Computed values

DFT (r2SCAN) run on (001) MoZr5 surface (space group C2/m) finished: E_vac − EF = 3.35 eV
DFT (r2SCAN) run on La4InO3 (space group P63/mmc), (10-16) surface finished: E_vac − EF = 2.67 eV
Boltzmann equation in r²SCAN+rVV10 run on Cu2GeMgTe4 (space group I-42m) finished: Wigner coherence term as a fraction of the total lattice thermal conductivity at 300 K (r2SCAN, Boltzmann transport) = 1.23 %, r2SCAN Boltzmann-transport lattice thermal conductivity anisotropy (highest/lowest direction) at 300 K = 1.28, lattice contribution to the thermal conductivity along the least conducting axis at 300 K, calculated by solving the BTE with the r²SCAN functional = 5.22 W m⁻¹ K⁻¹, average phonon linewidth-to-frequency ratio at 300 K from the Boltzmann transport equation with r2SCAN = 1.33 %, BTE-calculated mean phonon thermal conductivity κph at 300 K using the r²SCAN functional = 6.19 W m⁻¹ K⁻¹
hybrid DFT (HSE06) run on C6La2Sr (space group R-3m) finished: calculated band gap Eg = 0.00 eV
DFT (r2SCAN) run on KReO4 (space group I41/amd) finished: incompressibility = 22 GPa; vs lab value: KReO4 (I41/a): bulk modulus 18 GPa
DFT (r2SCAN) run on Sc2RuAl (space group Fm-3m), (311) surface finished: surface energy γ = 1.65 J/m2
DFT (r2SCAN) run on H6Mg2Ti (space group P-3m1) finished: theoretical density = 2.16 g/cm3, energy relative to the most stable decomposition products = 49 meV atom⁻¹, cohesive energy of the solid = 2.77 eV atom⁻¹, density of states at the Fermi energy = 0.12 per eV per atom
hybrid DFT (HSE06) run on Ga2P2Sr (space group P6_3/mmc) finished: calculated band gap Eg = 0.65 eV